Simulation summary

In experiments on undoped BN (hexagonal, P63/mmc), the band gap is 6.4 eV (approximate). B3LYP predicts that the H_{i}^0 defect in boron nitride (space group Fmm2) (+0.75% biaxial strain in the (010) plane, 24-atom supercell) (remark: doubtful: the moment doesn't fit the electron count, so bands are partly filled on this k-mesh) has a computed width of the largest electronic gap close to EF of 4.030 eV, a computed ε(lowest unoccupied) − ε(highest occupied) of 0.000 eV, a net μ_spin per cell of 0.750 μ_B and a maximum local spin moment of 0.033 μ_B.
GGA-PBE predicts that the V_{Ti}^0 defect (6-fold site) in O9Pb3Ti2Zr (space group Cm) (supercell size: 30 atoms, reference: pure elements) (remark: doubtful: it includes the strain energy of another functional's geometry) has a formation energy E_f of 13.03 eV.
In the lab, bulk CuZr2 (I4/mmm) shows a band gap of 0 eV (a metal, no gap). GGA-PBEsol predicts that the (110) surface of CuZr2 (space group C2/m) (6.0 Å film) has a computed energy band gap of 0.00 eV.
GGA-PBE gives Ir2NiPtSi4 (space group Pm) a cell parameter a of 5.418 Å, a b of 3.495 Å, a c-axis lattice parameter of 6.014 Å, a calculated density of 10.94 g/cc, a nearest-neighbor distance averaged over all atoms of 2.394 Å and an average distance from Pt to its 10 nearest neighbors of 2.646 Å.
When bulk MgTe (β, wurtzite, P63mc) is measured, the band gap is 3.49 eV (direct). HSE06@PBE predicts that the (10-10) surface of wurtzite MgTe (space group P63mc) (4.0 Å film) has a computed energy band gap of 3.63 eV.
HSE06@PBE predicts that the Se_{S}^0 defect in PdPtS2Se2 (space group P21/c) (24-atom host supercell) has a computed width of the largest electronic gap close to EF of 0.977 eV and a computed ε(lowest unoccupied) − ε(highest occupied) of 0.977 eV.
GGA-PBE predicts that the (001) surface of rock-salt titanium nitride (space group Fm-3m) (6.3 Å thick) (remark: doubtful: it includes the strain energy of another functional's geometry) has a surface energy per unit area of 1.15 J/m².
r²SCAN predicts that the (100) surface of LaLiO4V (space group P4/nmm) (5.7 Å thick) has a density of electronic states g(E) within roughly 0.2 eV on either side of the Fermi level of 0.244 states/eV per atom and a maximum local spin moment of 0.770 μ_B.
PBE+D3 gives the V_{Sn}^0 defect in CGe6Sn (space group P3m1) (32-atom host supercell) a density of electronic states g(E) within roughly 0.4 eV on either side of the Fermi level of 0.182 states/eV per atom.
r²SCAN predicts that the (100) surface of Al4GaP5 (space group I-4m2) (7.8 Å thick) has an E_vac − E_CBM of 4.26 eV.
SevenNet-l3i5 (machine-learned potential) gives the (11-20) surface of CNbTi (space group P3m1) (7.7 Å thick) a surface energy per unit area of 2.45 J/m².
MACE-MPA-0+D3(BJ) (machine-learned potential) predicts that BiSb3SeTe5 (space group Cm) (remark: without LO-TO splitting) has a highest optical phonon frequency at Γ of 174 cm-1.